First-principles data

Calculations on intermetallic ScTi2Os3 [P4/mmm, no. 123] (spin-orbit: if heavy) with the Boltzmann equation for a metal (r²SCAN, scaled by Ziman's formula, with PBEsol's spin-orbit correction) yield a r2SCAN Ziman electron-phonon resistivity at 77 K, SOC-corrected where applicable of 0.95 micro-ohm cm. Calculations on Os2TlO2Br4 [Cmmm, no. 65] (spin-orbit: if heavy) with the Boltzmann equation for a metal (r²SCAN, scaled by Ziman's formula, with PBEsol's spin-orbit correction) yield a r2SCAN Ziman electron-phonon resistivity at 77 K, SOC-corrected where applicable of 3.23 micro-ohm cm. Calculations on mitrofanovite Pt3Te4 [R-3m, no. 166] with the Boltzmann equation for a metal (r²SCAN, scaled by Ziman's formula, with PBEsol's spin-orbit correction) yield a r2SCAN Ziman electron-phonon resistivity at 77 K, SOC-corrected where applicable of 4.56 micro-ohm cm. Calculations on Sc7As4Te3 [R-3m, no. 166] (spin-orbit: if heavy) with the Boltzmann equation for a metal (r²SCAN, scaled by Ziman's formula, with PBEsol's spin-orbit correction) yield a r2SCAN Ziman electron-phonon resistivity at 77 K, SOC-corrected where applicable of 3.20 micro-ohm cm. With the Boltzmann equation for a metal (r²SCAN, scaled by Ziman's formula, with PBEsol's spin-orbit correction), we obtain for intermetallic V2WRe [Fm-3m, no. 225] (spin-orbit: if heavy) a r2SCAN Ziman electron-phonon resistivity at 77 K, SOC-corrected where applicable of 0.45 micro-ohm cm. With the Boltzmann equation for a metal (r²SCAN, scaled by Ziman's formula, with PBEsol's spin-orbit correction), we obtain for intermetallic Pd6ZnBi [P4/mmm, no. 123] a r2SCAN Ziman electron-phonon resistivity at 77 K, SOC-corrected where applicable of 7.33 micro-ohm cm. With the Boltzmann equation for a metal (r²SCAN, scaled by Ziman's formula, with PBEsol's spin-orbit correction), we obtain for intermetallic Zr4Mo3Re3Tc2 [R-3m, no. 166] a r2SCAN Ziman electron-phonon resistivity at 77 K, SOC-corrected where applicable of 12.48 micro-ohm cm. With the Boltzmann equation for a metal (r²SCAN, scaled by Ziman's formula, with PBEsol's spin-orbit correction), we obtain for D023 hafnium trialuminide a r2SCAN Ziman electron-phonon resistivity at 77 K, SOC-corrected where applicable of 1.25 micro-ohm cm. With the Boltzmann equation for a metal (r²SCAN, scaled by Ziman's formula, with PBEsol's spin-orbit correction), we obtain for intermetallic CaMg5Au [Cmcm, no. 63] (spin-orbit: if heavy) a r2SCAN Ziman electron-phonon resistivity at 77 K, SOC-corrected where applicable of 2.16 micro-ohm cm. With the Boltzmann equation for a metal (r²SCAN, scaled by Ziman's formula, with PBEsol's spin-orbit correction), we obtain for Ac4InTe3 (actinium indium telluride) [Pm-3m, no. 221] a r2SCAN Ziman electron-phonon resistivity at 77 K, SOC-corrected where applicable of 5.86 micro-ohm cm. With the Boltzmann equation for a metal (r²SCAN, scaled by Ziman's formula, with PBEsol's spin-orbit correction), we obtain for intermetallic Mg2AuIn [P4/mmm, no. 123] (spin-orbit: if heavy) a r2SCAN Ziman electron-phonon resistivity at 77 K, SOC-corrected where applicable of 1.87 micro-ohm cm. With the Boltzmann equation for a metal (r²SCAN, scaled by Ziman's formula, with PBEsol's spin-orbit correction), we obtain for Hf4CN3 [Pm-3m, no. 221] (spin-orbit: if heavy) a r2SCAN Ziman electron-phonon resistivity at 77 K, SOC-corrected where applicable of 1.88 micro-ohm cm. With the Boltzmann equation for a metal (r²SCAN, scaled by Ziman's formula, with PBEsol's spin-orbit correction), we obtain for MgHfH4 (magnesium hafnium hydride) [R-3m, no. 166] (spin-orbit: if heavy) a r2SCAN Ziman electron-phonon resistivity at 77 K, SOC-corrected where applicable of 2.64 micro-ohm cm. Calculations on ScGeSb [P4/nmm, no. 129] (spin-orbit: if heavy) with the Boltzmann equation for a metal (r²SCAN, scaled by Ziman's formula, with PBEsol's spin-orbit correction) yield a r2SCAN Ziman electron-phonon resistivity at 77 K, SOC-corrected where applicable of 6.51 micro-ohm cm. Calculations on Pd5Ag2Au5 [P-4m2] (spin-orbit: if heavy) with the Boltzmann equation for a metal (r²SCAN, scaled by Ziman's formula, with PBEsol's spin-orbit correction) yield a r2SCAN Ziman electron-phonon resistivity at 77 K, SOC-corrected where applicable of 0.74 micro-ohm cm. Calculations on ScSiTe [P-3m1, no. 164] (spin-orbit: if heavy) with the Boltzmann equation for a metal (r²SCAN, scaled by Ziman's formula, with PBEsol's spin-orbit correction) yield a r2SCAN Ziman electron-phonon resistivity at 77 K, SOC-corrected where applicable of 6.52 micro-ohm cm. With the Boltzmann equation for a metal (r²SCAN, scaled by Ziman's formula, with PBEsol's spin-orbit correction), we obtain for LaInBiSb (lanthanum indium bismuth antimonide) [C2/m, no. 12] (spin-orbit: if heavy) a r2SCAN Ziman electron-phonon resistivity at 77 K, SOC-corrected where applicable of 11.91 micro-ohm cm. With the Boltzmann equation for a metal (r²SCAN, scaled by Ziman's formula, with PBEsol's spin-orbit correction), we obtain for TiSiTe [I4/mmm, no. 139] a r2SCAN Ziman electron-phonon resistivity at 77 K, SOC-corrected where applicable of 2.90 micro-ohm cm. Calculations on ScIr2In [Fm-3m] (spin-orbit: if heavy) with the Boltzmann equation for a metal (r²SCAN, scaled by Ziman's formula, with PBEsol's spin-orbit correction) yield a r2SCAN Ziman electron-phonon resistivity at 77 K, SOC-corrected where applicable of 1.81 micro-ohm cm. Calculations on intermetallic RuPtAl2 [P4/mmm, no. 123] with the Boltzmann equation for a metal (r²SCAN, scaled by Ziman's formula, with PBEsol's spin-orbit correction) yield a r2SCAN Ziman electron-phonon resistivity at 77 K, SOC-corrected where applicable of 1.74 micro-ohm cm. With the Boltzmann equation for a metal (r²SCAN, scaled by Ziman's formula, with PBEsol's spin-orbit correction), we obtain for Ti2PTe2 [R-3m, no. 166] (spin-orbit: if heavy) a r2SCAN Ziman electron-phonon resistivity at 77 K, SOC-corrected where applicable of 7.26 micro-ohm cm. Calculations on RbZn2Sb2 (rubidium zinc antimonide) [I4/mmm, no. 139] (spin-orbit: if heavy) with the Boltzmann equation for a metal (r²SCAN, scaled by Ziman's formula, with PBEsol's spin-orbit correction) yield a r2SCAN Ziman electron-phonon resistivity at 77 K, SOC-corrected where applicable of 7.70 micro-ohm cm. With the Boltzmann equation for a metal (r²SCAN, scaled by Ziman's formula, with PBEsol's spin-orbit correction), we obtain for MgHf3N4 (magnesium hafnium nitride) [Pm-3m, no. 221] (spin-orbit: if heavy) a r2SCAN Ziman electron-phonon resistivity at 77 K, SOC-corrected where applicable of 2.01 micro-ohm cm. Calculations on HfZrRu2 [Fm-3m] (spin-orbit: if heavy) with the Boltzmann equation for a metal (r²SCAN, scaled by Ziman's formula, with PBEsol's spin-orbit correction) yield a r2SCAN Ziman electron-phonon resistivity at 77 K, SOC-corrected where applicable of 0.92 micro-ohm cm.